DFT results

| compound | system | functional | remark | shortest adsorbate–surface Cl–Nb distance [Å] |
|---|---|---|---|---|
| (CH3)3SiCl adsorbed on bare Nb(110) | adsorbed without dissociation, 0.81/nm² | rev-vdW-DF2 | at best metastable, as a reacted form is lower in r2SCAN+rVV10 | 2.73 |